Calculated properties

Calculations on RuO₄ adsorption on Si(100)-2×1 with a single H on each atom of every dimer (coverage 0.85 per nm², reacted: split into RuO2 (on Si) and 2 × O (on Si), 2 Ru-O bonds opened) with r²SCAN+rVV10 (remark: not checked against measurements; other products may be lower) yield a ΔE_ads, reactive, from the gas phase (exothermic < 0) of -7.09 eV. With r²SCAN-D4//PBE0-D3(BJ), we obtain for the gas-phase reaction [BH2Me]2 → 2 BH2Me (remark: not checked against measurements) a dissociation enthalpy ΔH at 298 K of 147.5 kJ mol⁻¹.